First-principles data

HSE06-D3(BJ)//r2SCAN+rVV10 with a CCSD(T) cluster correction run on a-SiO2 (4.1 F/nm²), etch step (*O)3SiF + CF2(g) → (*O)2SiF-CF2-*O (CF2 inserting into the Si-O back bond), site Si initially bonded to F (1.56 Å), O (1.61 Å), O (1.62 Å) and O (1.64 Å), breaking the 1.62 Å bond, 1.45 nm² cell (remark: not checked against measurements; one patch of a glass that a learned potential made; one site of one small amorphous model; the surface is metastable, as it has a lower form) finished: adsorption energy before reaction (negative if bound) = -0.26 eV, reaction energy (from the separated reactants to the product) = -1.08 eV
HSE06-D3(BJ)//r2SCAN+rVV10 run on mono-H-terminated Ge(111), one H per top-layer Ge, etch step (*Ge)3GeBr + H2O(g) → (*Ge)2GeBr(OH) + *GeH (H2O breaking the Ge-Ge back bond), 1.25 nm^2 surface supercell (remark: not checked against measurements) finished: adsorption energy before reaction (negative if bound) = -0.21 eV, reaction energy (from the separated reactants to the product) = 1.02 eV